Formula & Space group & System & Method & Remark & Result \\
\hline
W2MoCo2Ni7 & #12 & -4.5% (010) biaxial strain & DFT (r2SCAN) & - & length of lattice vector a 8.423 angstrom; unit cell dimension b 5.349 angstrom; length of lattice vector c 6.640 angstrom; ρ 12.15 g/cm3; average distance from each atom to its closest neighbor 2.427 angstrom; shortest W–neighbor distance in the first coordination shell 2.423 angstrom \\
CoPt3Ni4 & #12 & - & HSEsol & - & calculated E_gap 0.00 eV \\
KAlSeS & #5 & - & TM & - & calculated E_gap 3.09 eV \\
PbMgSe2 & #38 & lattice parameters set to PbCdSe2 values & r2SCAN+rVV10 & - & average distance from each atom to its closest neighbor 2.722 angstrom; mean distance between the magnesium site and the 5 closest atoms 2.877 angstrom \\
NbSn2S6 & #12 & - & HSE06+D3(BJ) & doubtful: it includes the strain energy of another functional's geometry & formation energy per atom -0.72 eV atom⁻¹ \\
MnFeCo2As2 & #26 & - & PBEsol+DMFT & - & calculated E_gap 0.00 eV \\
LaPd4Al3 & C2/m & +1% biaxial strain in the (0001) plane & DFT (r2SCAN) & - & atomic volume 17.9 Å^3/atom \\
ZrCoSi & Pnma & -1.2% biaxial strain in the (010) plane & hybrid DFT (HSE06) & - & near-Fermi-level density of states (DOS, window half-width ≈ 0.4 eV) 0.463 states/eV per atom; strain energy Es 4.496 meV per atom; ⟨σ∥⟩ (tension positive) -4.277 GPa \\
YScGa2N4 & #119 & - & DFT (PBEsol) & - & reciprocal of the direction-averaged inverse hole effective mass 0.502 m₀; median photon energy of the optical transitions 5.282 eV \\
BaIrIn2 & #63 & external pressure of 2 GPa & DFT (LDA) & - & calculated E_gap 0.00 eV \\
ordered ZrRhSb0.25As0.75 & #215 & - & PBEsol+DMFT & - & maximum long-time d-shell magnetic moment in the paramagnetic phase 0.019 Bohr magnetons; largest instantaneous d-shell magnetic moment 1.185 Bohr magnetons \\
Sc4PTe4 & I4/m & - & DFT (PBEsol) & - & near-Fermi-level density of states (DOS, window half-width ≈ 0.2 eV) 0.380 states/eV per atom \\
NpAu2Ge2 & #139 & +0.75% [100] uniaxial strain & hybrid DFT (HSE06) & not the ground state; doubtful: the cells may be in different spin or electronic states, so their differences needn't come from the stated change & near-Fermi-level density of states (DOS, window half-width ≈ 0.2 eV) 0.199 states/eV per atom; spin polarization near the Fermi level 2.03 %; max. atomic spin moment ms 3.896 Bohr magnetons; strain energy Es -124.4 meV per atom; uniaxial stress (tension positive) 0.648 GPa \\
L12 TiCo3 & - & -1.5% (110) biaxial strain & LDA+SOC & - & near-Fermi-level density of states (DOS, window half-width ≈ 0.2 eV) 1.394 states/eV per atom; max. atomic spin moment ms 0.113 Bohr magnetons; largest single-atom μ_orb (magnitude) 0.007 Bohr magnetons \\
Ba2SrO3 & #12 & C2/m ordered phase & hybrid DFT (HSE06) & - & atomic volume 19.8 Å^3/atom \\
NOClF4 & #108 & external pressure of 1 GPa & PBEsol+D3(BJ) & - & conduction-band effective mass 1.86 m₀ \\
zinc antimonate (ZnSb2O6) & #12 & - & DFT (r2SCAN) & - & mean distance between the antimony site and the 4 closest atoms 1.955 angstrom \\
UNi5 & F-43m & - & LDA+SOC & - & atomic volume 12.0 Å^3/atom \\
Co2AlSi & #225 & nonmagnetic calculation & WC & - & near-Fermi-level density of states (DOS, window half-width ≈ 0.4 eV) 0.762 states/eV per atom \\
LaZn2GaAl & Imm2 & - & DFT (r2SCAN) & - & atomic volume 19.6 Å^3/atom \\
BeMn2Se2Te & #156 & - & hybrid DFT (HSE06) & not the ground state & calculated E_gap 1.99 eV \\
diniobium nitride (Nb2N) & #141 & - & DFT (PBEsol) & - & reflectance (589 nm) 57.26 %; refractive index n (λ = 589 nm) 4.041; optical extinction coefficient at a wavelength of 589 nm 3.522; refractive index n (λ = 193 nm) 1.584; optical extinction coefficient at a wavelength of 193 nm 2.608 \\
BaPd2Al5 & #71 & - & DFT (PBEsol) & - & near-Fermi-level density of states (DOS, window half-width ≈ 0.2 eV) 0.334 states/eV per atom \\
ordered Hf0.5Ti0.5N & #59 & - & DFT (PBEsol) & - & atomic volume 10.4 Å^3/atom \\